Calculated properties

At the rev-vdW-DF2 level, MoBr3(a) → MoBr2(a) + Br(a) on the Mo(111) facet (remark: this method missed its lab check; the saddle is mainly another motion than the bond's breaking) shows an activation barrier from the adsorbed reactant of 0.11 eV.